First-principles data

crystal & system & theory & remark & migration barrier into a neighboring Zr vacancy [eV] \\
\hline
B substituted at the Zr position in non-crystalline Zr$_{41}$Si$_{11}$N$_{48}$ & mean across local environments, one per site & RPBE on r²SCAN geometries & not checked against measurements; a learned potential made the glass; some hops don't start from their lowest state; sites were chosen for an easy hop of the host's atom & 1.17 \\